Calculated properties

InS, sheet, two layers, turned 180°, S over a hollow by PBE+D3(BJ) → electron affinity (EA) 4.8 eV
ordered In₀.₅Ga₀.₅Se, freestanding sheet by LDA (remark: doubtful) → electron affinity (EA) 4.6 eV
ordered In₀.₅Ga₀.₅S, freestanding sheet, bilayer, 180° twist, S on top of S by PBE+D3(BJ) (remark: doubtful) → electron affinity (EA) 4.3 eV
GaSe, freestanding sheet, bilayer, one layer rotated by 180°, Se directly above Ga by r2SCAN → electron affinity (EA) 3.8 eV
SiSSe, freestanding sheet, bilayer, 180° twist, Se on top of Se by PBE+D3(BJ) (remark: doubtful) → electron affinity (EA) 5.5 eV
PbI₂, freestanding sheet, untwisted bilayer, I over a subsurface I site of the other layer by HSEsol → electron affinity (EA) 3.8 eV
InSe, freestanding sheet, 2L, θ = 180°, Se-over-hollow registry by PBE+D3(BJ) → electron affinity (EA) 4.6 eV
GaS, freestanding sheet, bilayer, 0° twist, S at the hollow site by PBE+D3(BJ) → electron affinity (EA) 3.9 eV
WSeTe, sheet, two layers, turned 180°, Se over a hollow by r2SCAN (remark: doubtful) → electron affinity (EA) 3.2 eV